{"formula": "baddeleyite-type hafnia", "case": "point defect Co_{Hf}, ground-state configuration in each charge state", "xc": "DFT-r2SCAN", "remark": "the supercell may bias an open shell's anisotropy; not checked against measurements", "sensitivity of the defect formation energy to biaxial tensile strain in the (001) plane, charge state -1, electron chemical potential at the VBM [meV/%]": 54, "strain coefficient of the formation energy for uniaxial stress along [100], tension positive, charge state q = -1, E_F = VBM [meV/%]": -17}